Simulation summary

We ran DFT (r2SCAN) on InGa2N3 (Cc) and found that its specific heat capacity at constant volume cV (T = 298 K) is 0.368 J/g·K.